AsCoPdSb in Pmm2, No. 25, ε_biax = +1.2% in the (001) plane
functional: DFT (PBEsol)
cell volume per atom: 16.8 Å³ per atom

Cr₂NaO₁₃Ti₆ in R-3, No. 148
functional: r2SCAN meta-GGA
largest on-site spin moment: 2.790 μB

Lu₂O₆SnSr in R32, No. 155
functional: PW91
average electron effective mass: 0.34 m_0

MoO₆W in Amm2, No. 38, +1.6% biaxial strain parallel to (001), zero out-of-plane strain
functional: r2SCAN meta-GGA
average electron effective mass: 0.45 m_0

half-Heusler PtSbSc in F-43m, No. 216
functional: DFT (PBE)
elastic tensor component C44: 61.68 GPa
Poisson's ratio (Voigt–Reuss–Hill average): 0.295
aggregate compressional wave velocity VP: 4.461 km/s
polycrystalline transverse sound velocity: 2.406 km/s
Debye temperature from elastic constants: 286.7 K

AlC₄SiZr₆ in P-6m2, No. 187
functional: PET-OMat-S (machine-learned potential)
polycrystalline shear modulus in the Voigt-Reuss-Hill approximation: 101.8 GPa
polycrystalline Young's modulus (Hill): 248.9 GPa
elastic tensor component C11: 290.2 GPa
elastic tensor component C12: 84.52 GPa
elastic tensor component C13: 80.98 GPa
elastic tensor component C33: 274.2 GPa

wurtzite GeSi, +1.2% [11-20] uniaxial strain
functional: DFT-LDA
cell volume per atom: 20.7 Å³ per atom

C₂MoSi in P3m1, No. 156, P3m1-ordered, unlike-pair fraction 38%
functional: revPBE
N(E) within ~0.4 eV of EF: 0.433 states/eV per atom

Pt₃Se₅Te in P3m1, No. 156, +4.5% biaxial strain parallel to (0001), zero out-of-plane strain
functional: DFT (PBE)
remark: doubtful: the average over energy may be far from the value at the Fermi level itself, and can even change the other way
N(E) within ~0.2 eV of EF: 0.290 states/eV per atom

Hf₂O₉Pb₃Sn in P4/mmm, No. 123
functional: MACE-MPA-0 (machine-learned potential)
remark: without LO-TO splitting
highest-frequency Γ mode without LO–TO splitting: 731 1/cm

BiI3 in P-31m
functional: DFT-LDA
hole conductivity effective mass (directional harmonic mean): 1.252 m_0

MoO₆Te in P4/mmm, No. 123, in the unit cell of WMoO₆
functional: r2SCAN meta-GGA
remark: doubtful
N(E) within ~0.2 eV of EF: 0.061 states/eV per atom